Simulation summary

[DFT-r2SCAN] Zn2CuV in P4/mmm, No. 123: interband ε_2 averaged over 800–2500 nm = 20
[DFT-r2SCAN] Ga2PtHf2 in P4/mbm, No. 127: interband ε_2 averaged over 800–2500 nm = 20
[DFT-r2SCAN] Rh2BaB2N in I4/mmm, No. 139: interband ε_2 averaged over 800–2500 nm = 11
[DFT-r2SCAN] Ca3PdIn3Si2 in P-62m: interband ε_2 averaged over 800–2500 nm = 22
[DFT-r2SCAN] BiCuYb in P6_3/mmc, No. 194: interband ε_2 averaged over 800–2500 nm = 14
[DFT-r2SCAN] AlSrSi in P6_3/mmc, No. 194: interband ε_2 averaged over 800–2500 nm = 8.0
[DFT-r2SCAN] Ni3Ge2S2 in R-3m: interband ε_2 averaged over 800–2500 nm = 32
[DFT-r2SCAN] DyS in Fm-3m, No. 225: interband ε_2 averaged over 800–2500 nm = 1.8
[DFT-r2SCAN] AlRh3Y2 in R-3m, No. 166: interband ε_2 averaged over 800–2500 nm = 31
[DFT-r2SCAN] AgPtB in R-3m, No. 166: interband ε_2 averaged over 800–2500 nm = 37
[DFT-r2SCAN] Ta2NiB3 in Fmmm: interband ε_2 averaged over 800–2500 nm = 35
[DFT-r2SCAN] Sn2AlMgBa in I-4m2, No. 119: interband ε_2 averaged over 800–2500 nm = 17
[DFT-r2SCAN] TiPd3Pt4 in I4/mmm: interband ε_2 averaged over 800–2500 nm = 69
[DFT-r2SCAN] Ti4IrIn in C2/m: interband ε_2 averaged over 800–2500 nm = 40
[r²SCAN+rVV10] Ni2TaTe2 in Pnma, No. 62: interband ε_2 averaged over 800–2500 nm = 14
[DFT-r2SCAN] Zn2Au3Pd4 in C2/m, No. 12: interband ε_2 averaged over 800–2500 nm = 26
[DFT-r2SCAN] Zn2MgCa5 in I4/mcm, No. 140: interband ε_2 averaged over 800–2500 nm = 29
[r²SCAN+rVV10] Sn2Sr2AsP in P4mm, No. 99: interband ε_2 averaged over 800–2500 nm = 4.8
[DFT-r2SCAN] Cu2SrSiP in I4mm, No. 107: interband ε_2 averaged over 800–2500 nm = 6.5
[DFT-r2SCAN] La3Mo2N6 in I4/mmm: interband ε_2 averaged over 800–2500 nm = 14
[DFT-r2SCAN] Hf3N in R-3c, No. 167: interband ε_2 averaged over 800–2500 nm = 24
[DFT-r2SCAN] Pt2PdTi2 in P4/mbm, No. 127: interband ε_2 averaged over 800–2500 nm = 52
[DFT-r2SCAN] AgCaSrSi3 in Fmmm, No. 69: interband ε_2 averaged over 800–2500 nm = 13
[DFT-r2SCAN] ZnAu2Cu4 in I4/mmm, No. 139: interband ε_2 averaged over 800–2500 nm = 58
[DFT-r2SCAN] Al8Ni4Ca in I4/mmm, No. 139: interband ε_2 averaged over 800–2500 nm = 42
[DFT-r2SCAN] InCuPdMg in F-43m, No. 216: interband ε_2 averaged over 800–2500 nm = 5.5
[DFT-r2SCAN] GaTcTi2 in P4/mmm, No. 123: interband ε_2 averaged over 800–2500 nm = 28
[DFT-r2SCAN] Pd8TiMg2 in C2/m, No. 12: interband ε_2 averaged over 800–2500 nm = 46
[DFT-r2SCAN] Ir2Mg2Sr in I4/mmm, No. 139: interband ε_2 averaged over 800–2500 nm = 29
[DFT-r2SCAN] SnPt12Y3 in P4/mmm, No. 123: interband ε_2 averaged over 800–2500 nm = 31
[DFT-r2SCAN] ScHfRu in Amm2: interband ε_2 averaged over 800–2500 nm = 26
[DFT-r2SCAN] Zr4NbAl3 in P4/mmm: interband ε_2 averaged over 800–2500 nm = 39